Task: estimate the harmonic transition-state theory on RPBE//rev-vdW-DF2 result for the dissociation of adsorbed Al(CH3)Br into adsorbed AlBr and CH3 on the Al-terminated Al3Ta(110) surface (remark: the surface itself rearranges; the saddle has no imaginary mode on a rigid slab).
Answer: log10 of the reverse rate constant in s⁻¹ at 300 °C, per site at unit coverages 12.7